Q: What does optB88-vdW//r²SCAN+rVV10 give for an inhibitor layer of 1,3-diisopropylimidazol-2-ylidene (bound by IiPr → C9H15N2* + ½ H2) on clean Mo(110) (1.54 nm² supercell) (remark: r2SCAN+rVV10 missed its lab check on layers' densities and losses; its electronic state is in doubt)?
A: The ΔE per molecule added, θ = 2 → 2.6 nm⁻² is 0.98 eV.

Q: What does r²SCAN+rVV10 on rev-vdW-DF2 geometries give for an ordered monolayer of the phosphonic acid C18H39O3P (R-PO(OH)2 → RPO3H* + H*, R = octadecyl, H* on a surface anion) on clean TiO2 anatase (101) (remark: not checked against measurements; a small difference, which magnifies errors; at one density or more, protons moved, so the layer isn't quite the equation's product)?
A: The incremental reaction energy per added molecule (3.45 → 5.17 nm⁻², negative if exothermic) is -3.1 eV.

Q: What does rev-vdW-DF2//r²SCAN+rVV10 give for an inhibitor layer of p-toluidine (bound by toluidine → C7H8N* + ½ H2) on clean Cu(111) (1.48 nm² supercell) (remark: r2SCAN+rVV10 missed its lab check on layers' densities and losses)?
A: The ΔE per molecule added, θ = 0 → 0.7 nm⁻² is -0.21 eV, the ΔE per molecule added, θ = 0.7 → 1.3 nm⁻² is -0.19 eV, the ΔE per molecule added, θ = 1.3 → 2 nm⁻² is -0.21 eV, the ΔE per molecule added, θ = 2 → 2.7 nm⁻² is -0.25 eV, the ΔE per molecule added, θ = 2.7 → 3.4 nm⁻² is -0.38 eV and the ΔE per molecule added, θ = 3.4 → 4 nm⁻² is -0.25 eV.

Task: estimate the rev-vdW-DF2 result for an ordered monolayer of the carboxylic acid C7H6O2 (R-COOH → RCOO* + ½ H2, R = phenyl) on clean W(110) (remark: not checked against measurements; a small difference, which magnifies errors).
Answer: incremental reaction energy per added molecule (4.04 → 4.72 nm⁻², negative if exothermic) -2.8 eV

Task: estimate the r²SCAN+rVV10 result for an inhibitor layer of ethanol (bound by EtOH → C2H5O* + ½ H2) on clean Pt(111) (1.67 nm² supercell) (remark: this method missed its lab check on layers' densities and losses).
Answer: ΔE per molecule added, θ = 3.6 → 4.2 nm⁻² -0.26 eV and ΔE per molecule added, θ = 4.2 → 4.8 nm⁻² -0.07 eV

Q: What does rev-vdW-DF2//r²SCAN+rVV10 give for an inhibitor layer of (dimethylamino)trimethylsilane (bound by SiMe3(NMe2) + H* → SiC3H9* + C2H7N) on amorphous MoO3 with an OH density of 4.1 nm⁻², as a model of native Mo oxide (1.46 nm² supercell) (remark: r2SCAN+rVV10 missed its lab check on layers' densities and losses; one patch of a glass that a learned potential made)?
A: The ΔE per molecule added, θ = 0 → 0.7 nm⁻² is -1.15 eV, the ΔE per molecule added, θ = 0.7 → 1.4 nm⁻² is -0.85 eV, the ΔE per molecule added, θ = 1.4 → 2 nm⁻² is -0.68 eV, the ΔE per molecule added, θ = 2 → 2.7 nm⁻² is -0.70 eV and the ΔE per molecule added, θ = 2.7 → 3.4 nm⁻² is -0.24 eV.

Q: What does rev-vdW-DF2 give for an ordered monolayer of the thiol C11H22S (R-SH → RS* + ½ H2, R = undec-10-enyl) on clean Ru(0001) (remark: not checked against measurements; a small difference, which magnifies errors)?
A: The incremental reaction energy per added molecule (3.97 → 4.54 nm⁻², negative if exothermic) is -3.0 eV and the incremental reaction energy per added molecule (4.54 → 5.29 nm⁻², negative if exothermic) is -2.6 eV.

Task: estimate the ωB97M-V//r²SCAN+rVV10 result for an inhibitor layer of 1-hexyne (bound by BuCCH + OH* → C6H9* + H2O) on amorphous HfO2 with 6.7 OH/nm² (1.19 nm² supercell) (remark: r2SCAN+rVV10 missed its lab check on layers' densities and losses; one patch of a glass that a learned potential made).
Answer: ΔE per molecule added, θ = 0 → 0.8 nm⁻² 0.27 eV, ΔE per molecule added, θ = 0.8 → 1.7 nm⁻² 0.58 eV, ΔE per molecule added, θ = 1.7 → 2.5 nm⁻² 0.59 eV, ΔE per molecule added, θ = 2.5 → 3.3 nm⁻² 0.69 eV and ΔE per molecule added, θ = 3.3 → 4.2 nm⁻² 0.94 eV

Task: estimate the optB88-vdW on rev-vdW-DF2 geometries result for an ordered monolayer of the carboxylic acid C5H10O2 (R-COOH → RCOO* + H*, R = butyl, H* on a surface anion) on α-Al2O3 (surface orientation (0001), no adsorbates) (remark: not checked against measurements; a small difference, which magnifies errors; at one density or more, a surface atom has sunk, which raises the work function, and another form may be as low).
Answer: incremental reaction energy per added molecule (2.56 → 3.41 nm⁻², negative if exothermic) -2.2 eV and incremental reaction energy per added molecule (3.41 → 5.11 nm⁻², negative if exothermic) -2.7 eV

Q: What does r²SCAN+rVV10 give for an inhibitor layer of butanal (bound by butanal → C4H8O*) on Cu2O(100) with 5.6 bridging OH per nm² (a model of copper's native oxide) (1.43 nm² cell) (remark: this method missed its lab check on layers' densities and losses; sensitive to the site; this layer may not form)?
A: The ΔE per molecule added, θ = 0 → 0.7 nm⁻² is -0.27 eV, the ΔE per molecule added, θ = 0.7 → 1.4 nm⁻² is -0.60 eV, the ΔE per molecule added, θ = 1.4 → 2.1 nm⁻² is -0.47 eV, the ΔE per molecule added, θ = 2.1 → 2.8 nm⁻² is -1.05 eV, the ΔE per molecule added, θ = 2.8 → 3.5 nm⁻² is -0.55 eV and the ΔE per molecule added, θ = 3.5 → 4.2 nm⁻² is -0.69 eV.

Q: What does optB88-vdW on rev-vdW-DF2 geometries give for an ordered monolayer of the carboxylic acid C7H6O2 (R-COOH → RCOO* + ½ H2, R = phenyl) on bare Co(0001) (remark: not checked against measurements; a small difference, which magnifies errors)?
A: The incremental reaction energy per added molecule (3.17 → 3.81 nm⁻², negative if exothermic) is -2.1 eV and the incremental reaction energy per added molecule (3.81 → 4.76 nm⁻², negative if exothermic) is -2.2 eV.

Q: What does optB88-vdW on rev-vdW-DF2 geometries give for an ordered monolayer of the thiol C12H26S (R-SH → RS* + ½ H2, R = dodecyl) on clean Au(111) (remark: not checked against measurements; without the metal adatoms that real thiolates bind; without the herringbone reconstruction; a small difference, which magnifies errors)?
A: The incremental reaction energy per added molecule (3.92 → 4.58 nm⁻², negative if exothermic) is -2.2 eV and the incremental reaction energy per added molecule (4.58 → 5.49 nm⁻², negative if exothermic) is -1.0 eV.